1. δ-Ni₃Sb: r2SCAN, harmonic lowest zone-centre optical mode frequency calculated with r2SCAN (negative if imaginary) 107 cm^-1, ω_max(Γ) (r2SCAN, no LO-TO splitting) 261 cm^-1, lowest r2SCAN phonon frequency at zone-boundary points q = G/2 (negative if imaginary) 67 cm^-1, max. imag. phonon freq. (r2SCAN, listed as negative, 0 if none) 0 cm^-1, r²SCAN maximum phonon frequency ω_max 261 cm^-1, centre of gravity of the r²SCAN vibrational density of states 164 cm^-1
2. CrLa₃N₅ [I4/mcm]: r2SCAN r2SCAN electronic dielectric constant 9.46
3. NaAgF4 [I4/mcm]: r2SCAN+rVV10 crystallographic density Dx 4.46 g/cm^3, energy relative to competing phases -96 meV atom⁻¹, cohesive energy Ec 3.22 eV atom⁻¹; vs expt.: density 4.23 g/cm³ (KBrF4 type, powder, X-ray density)
4. cubic sodium thioantimonate: PBE crystallographic density Dx 2.78 g/cm^3, cohesive energy Ec 3.04 eV atom⁻¹
5. Se₂S₁₀ [Pnnm]: r2SCAN+rVV10 magnetization M 0.00 μB per atom
6. molybdenum trifluoride [R-3c]: r2SCAN μ_0M of the weak FM component 33.3 mT
7. HfK₂S₃ [C2/m]: r2SCAN theoretical smallest direct gap 2.94 eV
8. Au₂Pd₃Ni₂O₈ [P-1]: r2SCAN+U atomic volume 13.8 Å³ per atom
9. CsSbTeO₆ [Imma]: PBEsol magnetization M 0.00 μB per atom
10. NiCdTeO₆ [P-31c]: r2SCAN+U heat of formation -1.14 eV atom⁻¹
11. TiW2 [I4/mmm]: r2SCAN heat of formation -0.03 eV atom⁻¹
12. lithium zinc vanadate [Cmcm]: r2SCAN crystallographic density Dx 3.96 g/cm^3, energy relative to competing phases 87 meV atom⁻¹, cohesive energy Ec 4.96 eV atom⁻¹; vs expt.: LiZnVO4 (spinel, Fd-3m): density 4.34 g/cm³ (high-pressure spinel form, X-ray density)
13. ReIr3 [P63/mmc]: PBE magnetization M 0.00 μB per atom
14. Pd₃Ca₅Sb₂ (0001) surface [R-3m]: RPBE DFT (RPBE) adsorption energy for H* -0.37 eV
15. LaSr₂F₇ [P3m1]: HSE06 theoretical bandgap energy 8.55 eV
16. TcNdB₂O₈ [P1]: r2SCAN+rVV10 atomic volume 15.0 Å³ per atom
17. PtCo₃H [Pm-3m]: r2SCAN highest magnetic moment on any atom 1.77 μ_B, μ_0M_s 1.30 T, magnitude of the spin polarization at the Fermi level 60 %, min(E_non-FM) − EFM 103 meV per magnetic atom
18. MoVO₃F [Amm2]: r2SCAN+U magnetization M 0.67 μB per atom
19. CuNa₂Te₂ [Cmce]: r2SCAN+rVV10 heat of formation -0.65 eV atom⁻¹
20. ordered K₀.₅Na₀.₅Cu₂Te₂ [P6₃/mmc]: r2SCAN atomic volume 24.9 Å³ per atom
21. Mn₄NaO₈ [F-43m]: r2SCAN magnetization M 0.85 μB per atom
22. galena (lead sulfide): HSEsol heat of formation -0.56 eV atom⁻¹; vs expt.: formation enthalpy -0.5203 eV/atom (298 K)
23. Mo₄TiB₁₅ [R3m]: PBE crystallographic density Dx 5.86 g/cm^3, energy relative to competing phases 45 meV atom⁻¹, cohesive energy Ec 6.60 eV atom⁻¹, total density of states (TDOS) at EF 0.22 per eV per atom
24. LiNb3O6 [Immm]: r2SCAN atomic volume 11.7 Å³ per atom